Calculated properties

HSE06 gives F on Te's site in free-standing monolayer 2H-MoTe2 (remark: such sites, shapes and spins missed their lab check) a distance from the F atom to its nearest neighbour, Mo (charge -2) of 2.13 Å and a Bader charge of the F atom (charge -2) of -0.76 e.